Computed values

- FeW3(PO4)6 (space group P1): r2SCAN+U elastic constant C45 0.8 GPa, elastic constant C46 -1.2 GPa, elastic constant C56 -5.0 GPa
- Lu2MoO6 (space group C2/c): r²SCAN elastic constant C11 226 GPa, elastic constant C12 83.5 GPa, elastic constant C13 101 GPa, elastic constant C22 227 GPa, elastic constant C23 83.7 GPa, elastic constant C33 265 GPa
- LaNiGa (space group P2_1/c): r²SCAN elastic constant C11 92.5 GPa, elastic constant C12 47.4 GPa, elastic constant C13 44.0 GPa, elastic constant C22 107 GPa, elastic constant C23 45.4 GPa, elastic constant C33 115 GPa
- LiFeP2O7 (space group P2_1): r2SCAN+U elastic constant C46 -9.2 GPa